DFT results

r2SCAN predicts that zinc segregated at the Ru(0001)∥O-terminated α-quartz SiO₂(0001) coincidence interface (most stable interstitial site, one solute atom per 0.82 nm², matched at 13:4 surface cells, rotated by 13.9°, SiO2 strained by -0.9% and -0.9%) (remark: not checked against measurements; an idealized interface, with no sites tried inside the SiO2; may depend strongly on the coverage) has a solute segregation energy, referenced to a substitutional site in bulk Ru (negative values favour segregation) of -1.28 eV. RPBE predicts that Ge at the Σ7 (0001) twist grain boundary in hcp Ru (one solute atom per 1.33 nm²) (remark: the same calculation in r2SCAN missed its lab check) has a min E_seg vs. substitutional solute in bulk Ru (E_seg < 0: segregation favored) of -0.67 eV.